Calculated properties

trigonal ordered Si0.5Sn0.5 (space group P3m1), +2% (11-20) biaxial strain, out-of-plane dimension fixed by PBEsol → computed electronic band gap 0.00 eV